Simulation summary

* reaction CHCH2OH* + O* → CCH2OH* + OH* on the Ru(0001) surface: r2SCAN+rVV10//rev-vdW-DF2 (remark: not checked against measurements) energy of reaction with all species adsorbed separately 0.26 eV
* the reaction Mo((CH3)3CN)2(N(CH3)2)* → Mo((CH3)3CN)(N(CH3)2)* + (CH3)3CN* on Mo(111): r2SCAN+rVV10//rev-vdW-DF2 (remark: this method puts whole depositions too far uphill) energy of reaction with all species adsorbed separately -0.70 eV